{"compound": "asymmetric 48° grain boundary (0 -1 0)/(3 -2 0) in δ-Ni2Si", "method": "r²SCAN", "remark": "may depend on the cell's size", "excess volume per area [Å]": 0.16, "shortest Si-Si distance [Å]": 2.50, "shortest Si-Ni distance [Å]": 2.17, "shortest Ni-Ni distance [Å]": 2.31}